DFT results

According to HSE, O1 Se4 Zn5 [I-4m2] has a ρ_calc of 5.380 g/cc, an average nearest-neighbor distance of 2.341 Å, an a of 3.904 Å, a c-axis lattice parameter of 26.69 Å and an average distance from the Zn site to the atoms in its nearest-neighbour shell of 2.360 Å.
According to GGA-PBEsol, Mo1 W3 [Cmmm] has an average volume per atom of 15.6 Å³/atom.
At the r²SCAN+D3(BJ)-ATM level, Cd1 Mg1 P4 Sn2 [I-4] shows an electron band mass of 0.13 m_e.
At the SevenNet-0 (machine-learned potential) level, Mg2BiSbO6 [R-3] shows a ΔH_f of -1.93 eV/atom.